Calculated properties

A Zn atom (neighbours O at 1.92, 1.96 and 1.97 Å; nearest metal Ga at 2.94 Å; 1.75 Å from the defect) with the most spin in its sphere at an O vacancy (charge +1; the missing O was bonded to 3 In and 1 Zn; nearest metals Zn at 1.8 Å, In at 2.2 Å, In at 2.4 Å, In at 2.5 Å and Zn at 3.0 Å) in glassy InGaZnO4 was studied in r2SCAN (remark: not checked against measurements; a learned potential made the glass; the isotropic part lacks core polarization; this form is never the stable one in HSE06), where its A_iso(⁶⁷Zn) equals 310 MHz, its smallest-magnitude ⁶⁷Zn A-tensor principal component equals 300 MHz, its ⁶⁷Zn hyperfine principal value (intermediate in magnitude) equals 300 MHz and its ⁶⁷Zn hyperfine tensor eigenvalue of greatest magnitude equals 331 MHz.
an unsupported 8-cation-layer (011) slab cleaved from ferroelectric o-ZrO2 (Pca21) (polar axis c, with 1 × (O replaced by N on the positive face and O replaced by F on the negative face) per 38 Å² cell) was studied in r2SCAN+rVV10 (remark: not checked against measurements), where its layer-averaged cation Bader charge (cation layer 1, numbered from the positive face of the polarisation) equals 2.56 e, its layer-averaged cation Bader charge (cation layer 2, numbered from the positive face of the polarisation) equals 2.61 e, its layer-averaged cation Bader charge (cation layer 3, numbered from the positive face of the polarisation) equals 2.65 e, its layer-averaged cation Bader charge (cation layer 4, numbered from the positive face of the polarisation) equals 2.68 e, its layer-averaged cation Bader charge (cation layer 5, numbered from the positive face of the polarisation) equals 2.68 e and its layer-averaged cation Bader charge (cation layer 6, numbered from the positive face of the polarisation) equals 2.67 e.
Within r2SCAN-D4//ωB97X-D3(BJ), the gas-phase dissociation InMe2(OSiMe3) → InMe(OSiMe3) + CH3 (remark: not checked against measurements) is found to have a D_0 of 2.34 eV.
Tetrakis(dimethylamido)hafnium adsorbed on a full inhibitor layer of acetic acid (bound by AcOH → C2H3O2* + ½ H2; 6.7 per nm²) on clean copper (111) surface (1.48 nm² cell) was studied in transition-state theory on optB88-vdW//r2SCAN+rVV10 (remark: not checked against measurements; with estimated vibrations), where its 150 °C rate constant for desorption as the intact molecule, as log10(k/s⁻¹) equals 11.4 and its 250 °C rate constant for desorption as the intact molecule, as log10(k/s⁻¹) equals 12.9.
The etch step (*Si)3SiF + F(g) → (*Si)2SiF2 + *Si• (F• breaking the Si-Si back bond) on Si(111) whose top-layer Si atoms each carry one H (1.15 nm² cell) was studied in r2SCAN+rVV10 (remark: this method missed its lab check on barriers; a barrierless path may exist; its electronic state is in doubt; semilocal DFT tends to lower or remove radicals' barriers; the etchant has already bound at the start; the saddle covers only part of the step; the saddle may be that of another motion), where its Ea,rev (from an intermediate) equals 0.85 eV.
Within B2GP-PLYP-D3(BJ)//ωB97X-D3(BJ), the gas-phase dissociative electron attachment e⁻ + W(tBu)F5 → WF5⁻ + tBu (remark: not checked against measurements) is found to have a 0 K thermochemical limit for the reaction of -0.40 eV.
Within PBEsol, V_Si-mediated S_Si diffusion in 4H-silicon carbide (space group P6_3mc) (path: the lowest for long-range travel within one plane, charge -2) (remark: not checked against measurements) is found to have a migration energy of 4.42 eV.
An O atom (bonded to 2 In, 1 Ga and 1 Zn; 2.71 Å from the defect) at an O vacancy holding one H (charge +1; as H on metal; the missing O was bonded to 1 In and 2 Ga; nearest metals Ga at 1.8 Å, In at 2.0 Å, Ga at 2.7 Å, Zn at 3.2 Å and In at 3.3 Å) in amorphous In-Ga-Zn oxide (In:Ga:Zn = 2:1:1) was studied in r2SCAN (remark: such values missed their lab check; a learned potential made the glass), where its NQCC C_Q for ¹⁷O equals -1.91 MHz and its asymmetry parameter η of the electric field gradient tensor equals 0.63.
amorphous HfO2 bearing 6.7 OH per nm², with adsorbed AlCl3 (coverage 0.84 per nm², intact) was studied in r2SCAN+rVV10 (remark: not checked against measurements; one small patch, and a learned potential made the glass; a bond of the surface opens), where its adsorption energy E_ads, with ½ E(Al2Cl6) as the adsorbate reference equals -2.23 eV.
An O atom (bonded to 3 Ga; 2.87 Å from the defect) at an O vacancy holding one H (charge +1; as H on metal; the missing O was bonded to 3 Ga; nearest metals Ga at 1.8 Å, Ga at 1.9 Å, Ga at 2.4 Å, Ga at 3.3 Å and Ga at 3.6 Å) in glassy Ga2O3 was studied in r2SCAN (remark: such values missed their lab check; a learned potential made the glass), where its NQCC C_Q for ¹⁷O equals 5.20 MHz and its asymmetry parameter η of the electric field gradient tensor equals 0.55.
the Σ3 (111)[1-10] symmetric tilt grain boundary in CsCl-type IrAl (pulled along its normal at 0 K with the lateral lattice held, 32-site bicrystal 4.2 Å across at its narrowest with boundaries 14 Å apart, 450 eV cutoff, strain counted from the clean bicrystal's length, tension positive) was studied in RPBE, where its normal stress σ at a strain of 15.75% equals 25.2 GPa.
Within RPBE//rev-vdW-DF2, NH* + * → H* + N* on Co(0001), with * a surface site (remark: not checked against measurements) is found to have an energy change of the surface reaction, each species adsorbed on its own of 0.20 eV.
Within optB88-vdW//r2SCAN+rVV10, the reaction HfI4 → HfI3* + I* at a full inhibitor layer of acetylacetone (enol) (bound by Hacac → C5H7O2* + ½ H2; 2.5 per nm²), less one molecule per cell, on clean ruthenium (0001) surface (1.57 nm² cell) (remark: not checked against measurements; the inhibitors move aside, over an unknown barrier) is found to have a reaction energy with the products still adsorbed, referenced to the separated reactants of -3.30 eV.
polar orthorhombic (Pca21) Hf0.5Zr0.5O2 with Ca on 3.12% of the cation sites and compensating vacancies on 1.56% of the O sites ((001) film at -2% biaxial strain, one quasi-random Zr16Hf15CaO63 cell, single domain, axis 1 the long one and 3 along the polarization as counted from fluorite) was studied in r2SCAN+rVV10 (remark: not checked against measurements; functionals disagree widely), where its piezoelectric stress constant e33 equals -0.81 C/m2.
Within rev-vdW-DF2, Ta(110) with subsurface interstitial B (1.6 B atoms/nm², most stable site up to 2.15 Å deep) is found to have a height of the boron atom over the uppermost atoms of the pristine surface of -0.90 Å, a distance between B and the closest Ta atom of 2.09 Å and a Bader charge of the boron atom of -1.45 e.
Within r2SCAN+rVV10, Ti(OEt)4 adsorbed on α-cristobalite SiO2(101) with 4.9 single silanols per nm² (coverage 0.61 per nm², intact) is found to have a deformation energy of the substrate of 0.23 eV, a deformation energy of the adsorbate of 0.41 eV, an interaction energy between the deformed adsorbate and the deformed surface of -2.05 eV and an Ec^nl contribution to E_ads of -0.60 eV.
Within a collision-limit estimate on PBE0-D3(BJ), the gas-phase reaction ZrPh(OMe)3 → Zr(OMe)3 + Ph (remark: not checked against measurements) is found to have a log10 k∞ (s⁻¹), upper bound, 200 °C of -16.8, a log10 k∞ (s⁻¹), upper bound, 300 °C of -10.5 and a log10 k∞ (s⁻¹), upper bound, 400 °C of -6.0.
A surface Co atom (bonded to 7 Si, and to Al of the adsorbate; 0.6 Å below the adsorbate-free surface's top heavy atom) beside intact adsorbed AlMe2(OiPr) on bare CoSi2(111), ending in a Si-Co-Si trilayer (coverage 0.91 per nm²) was studied in r2SCAN on r2SCAN+rVV10 geometries (remark: at best metastable, as a reacted form is lower), where its Bader atomic charge q(Co) in the electronic ground state equals -1.52 e and its net Bader charge of the core-ionized cobalt atom, core-hole charge included equals -1.17 e.
a Ge dangling bond (backed by two Si and one Ge) with added H near the interface of SiO2 on relaxed Si0.25Ge0.75(001) (0.9 Å into the Si0.25Ge0.75 from interface 1) was studied in r2SCAN (remark: one site in one model; a lower structure may be missing; the same calculation in HSE06 missed its lab check), where its dissociation energy for release of a free H atom, defect charge q = 0 in both initial and final states equals 3.29 eV, its energy cost of removing the bound H as a free atom with the Fermi energy at the valence band edge Ev of Si0.25Ge0.75 equals 3.29 eV, its BE w.r.t. free H atom (positive = bound, midgap EF in Si0.25Ge0.75) equals 3.07 eV and its hydrogen binding energy referenced to the isolated atom in the n-type limit (Fermi energy at the CBM of Si0.25Ge0.75, positive if favorable) equals 2.83 eV.
an O vacancy in amorphous In-Ga-Zn oxide (In:Ga:Zn = 10:1:1) (177-atom sample no. 4) was studied in HSE06 + transition-state theory with r2SCAN prefactors (remark: a learned potential made the glass; not checked against measurements; a lower path may be missing), where its Ea from an Arrhenius fit of the defect diffusivity over 100–400 °C, charge state +2 equals 1.21 eV and its log10 of the diffusion pre-exponential factor D0 in cm²/s, charge state +2, 100 to 400 °C equals -2.0.
Within DD-RSH-CAM, gadolinium substituting for tantalum in B-tantala (space group C2/c) is found to have a nearest-neighbor Gd-O distance (charge state 0) of 2.11 Å, an off-center displacement of Gd (charge state 0) of 0.40 Å, a nearest-neighbor Gd-O distance (charge state -1) of 2.14 Å, an off-center displacement of Gd (charge state -1) of 0.21 Å, a nearest-neighbor Gd-O distance (charge state -2) of 2.13 Å and an off-center displacement of Gd (charge state -2) of 0.15 Å.
Within ωB97M-V//ωB97X-D3(BJ), gaseous VBr3 (name: vanadium tribromide) is found to have a V 3d character of the added electron's orbital in the geometry-optimised anion of 88 %, a V 4s character of the added electron's orbital in the geometry-optimised anion of 9 % and a r_rms of the extra electron's orbital in the relaxed anion of 1.1 Å.
Within HSE06 ΔSCF, an O atom (bonded to 3 Al at 1.76 to 2.08 Å; 4.8 Å from the defect's centre; 3.5 Å into the amorphous Al2O3 from the interface) at an O vacancy (charge 0; 5.4 Å into the amorphous Al2O3 from the interface) in a stack of a-Al2O3/(-201) β-Ga2O3 heterostructure (remark: atoms' shifts narrowly missed their lab check; one small model of the interface; the glass has partly ordered; includes this model's interface dipole) is found to have a core-level O 1s binding-energy shift (relative to the mean line inside the β-Ga2O3 without the defect) of -0.19 eV.
Within r2SCAN+rVV10, charge-compensated Bi-doped tetragonal Hf0.5Zr0.5O2 (P42/nmc) with Bi on 12.5% of cation sites and vacancies on 3.12% of O sites (stress-free, one quasi-random Hf14Zr14Bi4O62 cell) (remark: not checked against measurements; the tetragonal cell is distorted, and is tetragonal only on average) is found to have a mean high-frequency relative permittivity of 5.13.